crystal & space group & case & theory & remark & result \\
\hline
NaAgZn2In2S6 & Pm & - & DFT-PBEsol & - & mean atomic volume 22.9 Å³/atom \\
Pd4CuAg & P-1 & - & DFT (r2SCAN) & - & average DOS within approximately ±0.4 eV of the Fermi level 1.168 states/eV per atom \\
Rb2PdF3Br & Amm2 & - & r2SCAN+rVV10 & doubtful: it includes the strain energy of another functional's geometry & formation energy -2.19 eV per atom \\
(110)-oriented EuHg surface & Pm-3m & 13.4 Å slab & DFT (r2SCAN) & - & magnetic moment 3.61 μB/atom \\
(100)-oriented Cd5S4Se surface & I-4 & 9.3 Å slab & r2SCAN+rVV10 & - & ionization potential 6.01 eV \\
Ta2Pt3S2Se8 & P-1 & substitutional niobium on the tantalum site (Nb_Ta), site fraction 1/4 & optB88-vdW & doubtful: it includes the strain energy of another functional's geometry & substitution energy -0.07 eV \\
Ca2CrPO7 & Cm & neutral oxygen vacancy (V_O) (site 2 of 5), 33-atom supercell & WC & - & net μ_spin per cell 3 Bohr magnetons; maximum atom-resolved spin moment 0.947 Bohr magnetons \\
In3GaPAs3 & Cm & - & hybrid DFT (HSE06) & - & theoretical band-gap energy 0.61 eV \\
Sb4O5Br2 & P2_1/c & neutral antimony vacancy (V_Sb) (3-fold site), 44-atom supercell & DFT (LDA) & - & net μ_spin per cell 0.970 Bohr magnetons; maximum atom-resolved spin moment 0.210 Bohr magnetons \\
Zn8S5Se3 & Pmm2 & substitutional gallium on the zinc site (Ga_Zn) (site 4 of 5), site fraction 1/16 & DFT (r2SCAN) & - & substitution energy 1.84 eV \\
La4Ni3Sb8 & Fmm2 & Ga substituting for Sb (site 3 of 3), 1 in 16 & DFT-PBEsol & - & average DOS within approximately ±0.4 eV of the Fermi level 0.551 states/eV per atom \\
Ba2MgSeO6 & Fm-3m & (110) surface, 5.6 Å film & DFT (r2SCAN) & - & surface energy γ 1.20 J m⁻² \\
La2RhAl4Ge2 & C2/m & - & DFT (r2SCAN) & - & lattice parameter a 6.088 angstrom; lattice parameter b 6.088 angstrom; c lattice constant 10.59 angstrom \\
CaPdMnGe2 & I-4m2 & - & DFT (LDA) & - & theoretical band-gap energy 0.00 eV \\
TlSbO4 & Cmmm & - & MS2 & doubtful: the gap is so narrow that the bands may be crossed or inverted & theoretical direct gap Eg,dir 0.061 eV \\
NbIr2Rh & P4/mmm & neutral iridium on the niobium site (Ir_Nb), 32-atom supercell & r2SCAN+SOC & - & average DOS within approximately ±0.4 eV of the Fermi level 0.609 states/eV per atom \\
YScCS & R3m & substitutional silicon on the carbon site (Si_C), site fraction 1/13 & DFT (r2SCAN) & - & theoretical energy gap between occupied and unoccupied states 0.000 eV \\
TaCrFe2Ir12 & Pmm2 & - & DFT-PBEsol & not the ground state & magnetic moment 0.44 μB/atom \\
Y7Pt2Se2 & Imm2 & (010) surface, 7.5 Å film & hybrid DFT (HSE06) & - & average DOS within approximately ±0.2 eV of the Fermi level 0.955 states/eV per atom \\
MgZnSe2 & Pmn21 & (100) surface, 4.1 Å film & r2SCAN+D3(BJ) & - & ionization potential 6.41 eV \\
Au2SbTe & R-3m & - & r2SCAN+SOC & - & formation energy -0.02 eV per atom \\
MgFe6Ge4 & R-3m & - & MACE-MPA-0 (machine-learned potential) & - & second-order elastic constant C44 28.76 GPa; Voigt-Reuss-Hill Poisson ratio ν_VRH 0.345; polycrystalline longitudinal sound velocity 4.853 km s⁻¹; transverse wave speed cT in a polycrystalline solid 2.361 km s⁻¹; Debye temperature from elastic wave velocities 333.1 K \\
Ta2NbMo5 & I4/mmm & substitutional titanium on the niobium site (Ti_Nb), site fraction 1/4 & DFT-PBEsol & - & substitution energy -0.01 eV \\
Ca2ZnNSb & P4/mmm & - & TM & - & mean atomic volume 19.8 Å³/atom \\
Zr2Se3Te & C2/m & freestanding sheet, 2L & MS-B86bl & doubtful: the gap is so narrow that the bands may be crossed or inverted & theoretical band-gap energy 0.08 eV \\
YRu2GeSi & - & (100) slab, ~8 Å thick, outermost Ru replaced by Ni & DFT (r2SCAN) & - & electron work function 4.17 eV \\
Cu3PS4 & Pmn21 & Sb substituting for S (site 2 of 3), 12.5% Sb & hybrid DFT (HSE06) & - & theoretical widest gap in the density of states around EF 0.317 eV; theoretical energy gap between occupied and unoccupied states 0.000 eV \\
HfNb4N5 & I4/m & C substituting for N (next to 2 Hf and 4 Nb), 1 in 20 & DFT-PBEsol & - & average DOS within approximately ±0.4 eV of the Fermi level 0.320 states/eV per atom \\
Mn2CrCGe & I4/mcm & - & DFT (r2SCAN) & - & average DOS within approximately ±0.2 eV of the Fermi level 0.612 states/eV per atom; spin polarisation near the Fermi level 15.42 %; maximum atom-resolved spin moment 2.053 Bohr magnetons \\
(0001)-oriented Ru2Co surface & P-3m1 & 18.9 Å slab & MS-B86bl & doubtful: the run may have ended in a false, metastable or unconverged electronic or spin state & average DOS within approximately ±0.2 eV of the Fermi level 1.407 states/eV per atom; spin polarisation near the Fermi level 4.24 % \\
(11-20)-oriented BaTiH4 surface & R-3m & 3.4 Å slab & BLYP & - & electron work function 0.68 eV \\
LaNbSi3 & P6_3/mmc & substitutional strontium on the lanthanum site (Sr_La), site fraction 1/6 & HISS & - & average DOS within approximately ±0.4 eV of the Fermi level 0.317 states/eV per atom \\